Computed values

β-gallium sesquioxide [C2/m], nearest-neighbor N_O–N_O pair, charge -1, spin 1/2, on the O site with 3 Ga at a mean 1.87 Å and the O site with 3 Ga at a mean 1.87 Å, about C2h symmetry, nucleus: O with 4 Ga at 1.88 to 2.15 Å, 2.88 Å from the atom with the most spin, mean of 4 alike by r2SCAN on HSE06 geometries (remark: this charge is never the stable one; in a test radical the isotropic part was over 25% off the all-electron value) -> ¹⁷O A_iso 4.21 MHz, b(¹⁷O) in A∥ = a + 2b -0.20 MHz
cubic diindium trioxide, Cr_In, charge 0, spin 3/2, on the In site with 6 O at a mean 2.18 Å, about S6 symmetry, nucleus: O with 4 In at 2.13 to 2.22 Å, 4.02 Å from the atom with the most spin, mean of 6 alike by PBEsol on HSE06 geometries -> ¹⁷O A_iso -0.38 MHz, b(¹⁷O) in A∥ = a + 2b -0.18 MHz, eQV_zz/h at the ¹⁷O nucleus 1.45 MHz, net spin within the atom's Voronoi cell 0.001 electrons